Simulation summary

With DD-r2SCANH with spin-orbit coupling, we obtain for La2O2(CN2) (Cmce) a theoretical VBM–CBM gap of 5.73 eV.
With r2SCAN0, we obtain for Mg16Si7PoO32 (P-43m) a formation enthalpy of -2.94 eV/atom.
With DFT (PBEsol), we obtain for the (0001) surface plane of O2 S1 Th2 (P-3m1) a surface formation energy of 0.92 J/m2.
With r2SCAN meta-GGA, we obtain for Ti2Fe2NiSi (Cmcm) a largest site-resolved magnetic moment of 2.06 μ_B, a μ_0M_s of 0.32 T and an abs((N_↑ − N_↓)/(N_↑ + N_↓)) at EF of 40 %.
With HSE06 hybrid DFT, we obtain for GdBi17Sb6Se36 (Pm) a theoretical VBM–CBM gap of 1.17 eV.
Calculations on Ba5Bi2O2 (P4/mmm) with HSE06 hybrid DFT yield a theoretical direct band gap of 0.71 eV.
Calculations on the (001) surface of Na18Mg18RhSnBi16 (P4mm) with r2SCAN meta-GGA (remark: on the first side of (001), next to Rh) yield a r2SCAN E_act for surface dissociation of CH4 (gas-phase initial state) of 0.64 eV, a dissociation barrier of adsorbed CH4 (r2SCAN) of 0.76 eV and a transition-state energy ETS for dissociative adsorption of CH4 (r²SCAN) of 0.64 eV.
With r2SCAN meta-GGA, we obtain for In2 Pt3 (Pmma) a net spin moment of 0.00 μB/atom.
Calculations on the (1 5 0) surface plane of Bi2 O1 Sr3 (Cmcm) with r2SCAN+rVV10 yield a work function φ of 3.38 eV.
Calculations on the (0 1 0) surface plane of Co3 Ga13 Rb2 (Cmcm) (no spin) with r2SCAN+rVV10 yield a work function φ of 1.56 eV.
Calculations on Lu2 O5 Zr1 (Cmcm) with r2SCAN meta-GGA yield a formation enthalpy of -3.79 eV/atom.
Calculations on As3 Co4 Sb9 (R-3) with r2SCAN+rVV10 yield a net spin moment of 0.00 μB/atom.
With r2SCAN meta-GGA, we obtain for Na1 O3 Ru1 (R-3) a theoretical VBM–CBM gap of 0.99 eV.
With HSE06 hybrid DFT, we obtain for CsYTe4 (P4/nbm) a theoretical VBM–CBM gap of 0.70 eV.
Calculations on B2 Ga5 Gd1 Ge6 H8 K1 Na7 O24 (P1) with r2SCAN meta-GGA yield a theoretical VBM–CBM gap of 4.22 eV.
Calculations on Be2 Cd1 S5 Zn2 (P2_1) with HSE06 hybrid DFT yield a theoretical direct band gap of 3.98 eV.
Calculations on layered perovskite Sr2MoO4 (I4/mmm) with r2SCAN meta-GGA yield a V/N of 14.2 Å3/atom.
Calculations on the (0 1 0) surface plane of CrB-type CaSi with r2SCAN meta-GGA (remark: on (010), next to Ca and Si, at a higher saddle than the lowest, with the bond at 1.30 Å) yield a transition-state energy ETS for dissociative adsorption of N2 (r²SCAN) of 1.020 eV.
With r2SCAN meta-GGA, we obtain for Cu1 In1 Mg30 O72 V16 (P3) a formation enthalpy of -2.72 eV/atom.
With r2SCAN meta-GGA, we obtain for Ca1 Mn1 O2 (R-3m) a bulk elastic modulus of 137 GPa.
With r2SCAN meta-GGA, we obtain for K5Mn2O8(O2)2 (P-1) a shear modulus of elasticity of 11 GPa and a Young's modulus (Y) of 28 GPa.
Calculations on Li3 N1 (Pm-3n) with HSE06 hybrid DFT yield a formation enthalpy of -0.19 eV/atom. As measured, Li3 N1 (P6/mmm) has a formation enthalpy of -164 kJ/mol.
With r2SCAN+rVV10, we obtain for Rb2 Te3 (Cmc2_1) (elements: metals) a lowest E_f (antisite pair) of 1.44 eV.
Calculations on KBaSnTaO6 (F-43m) with a calculation of effective masses (r2SCAN on HSE06's structure, without spin-orbit coupling) yield a magnitude of the exchange splitting of the conduction band edge of 0.00 eV, a CB to CB+1 separation ΔE at the CBM k-point of 0.48 eV, a smallest energy separation to the next band among states near the valence band maximum of 0.00 eV, a lowest hole effective mass in any crystal direction of 2.07 m_e, a maximum eigenvalue of the hole effective-mass tensor of 2.07 m_e and an absolute VBM offset between spin channels of 0.00 eV.